Within r2SCAN and HSE06, 6H-perovskite Ba3ZnRu2O9 is found to have a maximum polar LO phonon wavenumber of 720 1/cm.